First-principles data

1. KClF6(11-20) slab [R-3, No. 148], 3.7 Å thick film: HSE06 (remark: doubtful) surface energy 0.07 J/m2
2. VOF2 [Pnn2], Mn substituting for V, 1 in 8: r2SCAN lattice constant a 5.278 Å, lattice constant b 7.368 Å, lattice constant c 5.055 Å, mean distance from the doped site to its nearest neighbour 1.867 Å, change in volume per atom -4.600 %
3. VKS2O8 [R-3, No. 148]: r2SCAN+rVV10 largest spin moment on one atom 1.671 μB
4. Mn2B [Fddd], (010) surface, 3.5 Å film: r2SCAN+rVV10 density of states within about 0.2 eV of the Fermi level 0.556 states/eV per atom, spin polarisation near the Fermi level 5.30 %, largest spin moment on one atom 3.360 μB
5. Mo2WMn6Si3 [C2/m]: r2SCAN formation energy -0.07 eV/atom
6. Sr4Pd6Cu2SnSb7 [Cm], middle pair: PET-OMat-S (machine-learned potential) (remark: doubtful: the cells may differ in a second way, such as a distortion that only some of them made, so their differences needn't come from the stated change) interaction energy of the pair (negative for attraction) -0.374 eV
7. Mn4Ti6ZrHf [I4/mmm, No. 139]: r2SCAN bulk modulus 143 GPa
8. CaAg2In5 [Immm]: r2SCAN density of states within about 0.4 eV of the Fermi level 0.296 states/eV per atom
9. AgYSrSSe2(110) slab [Cmcm, No. 63], 7.8 Å thick film: r2SCAN+rVV10 electron affinity 3.12 eV
10. Rh2MoW [Pmm2, No. 25], neutral rhodium-site vacancy (site 2 of 2), 32 atoms/cell: HSE06 density of states within about 0.4 eV of the Fermi level 0.634 states/eV per atom
11. Sn3HgSbAs(001) slab [P21/m, No. 11], 8.9 Å thick film: r2SCAN+SOC work function 4.26 eV
12. Hg4CdSe3Te2 [Cm, No. 8], neutral tellurium-site vacancy (next to 2 Cd and 2 Hg), relative to the pure elements, supercell of 30 atoms: PBEsol formation energy 1.60 eV
13. Cd5S3Se2 [Immm, No. 71], neutral sulfur-site vacancy (site 1 of 2), relative to the pure elements, supercell of 30 atoms: PBEsol formation energy 2.01 eV
14. TaHfSSe3 [P3m1, No. 156], neutral sulfur-site vacancy, relative to the pure elements, supercell of 24 atoms: r2SCAN (remark: doubtful: it includes the strain energy of another functional's geometry) formation energy 2.68 eV
15. CuFeZr3(100) slab [C2/m, No. 12], 3.9 Å thick film: r2SCAN+rVV10 (remark: doubtful: it includes the strain energy of another functional's geometry) surface energy 2.02 J/m2
16. ZrHfSSe3 [Cm, No. 8]: rVV10 volume 25.2 Å³/atom